## Ca2Ni5Ga [#164]
r2SCAN+rVV10 results
remark: the magnetic order is undecided
largest atomic moment: 0.53 μB
magnetisation: 0.10 T
size of the spin polarisation at Fermi level: 16 %
lead of parallel spins over the best other order: 0.0 meV per magnetic atom